r2SCAN predicts that tetragonal ZrVGe in I4/mmm, #139 has a DOS near E_F (about ±0.2 eV) of 0.494 states/eV per atom.
HSE06 predicts that orthorhombic CdZn3S3Se in Pmm2, #25 has a computed E_g (direct) of 2.575 eV.
SCAN gives tetragonal Sc5Pt4Sn in P4/mmm, #123 (+2.4% strain applied along the [100] axis) a computed band gap of 0.0 eV.
LDA gives trigonal NaBaVF6 in P312, #149 an elastic tensor component C33 of 70.99 GPa, an elastic tensor component C44 of 36.93 GPa, a Poisson's ratio (Voigt–Reuss–Hill average) of 0.385, a longitudinal sound velocity v_l (polycrystalline) of 4.601 km s⁻¹, a transverse wave speed c_T in a polycrystalline solid of 1.989 km s⁻¹ and an elastic Debye temperature θ_D of 270.6 K.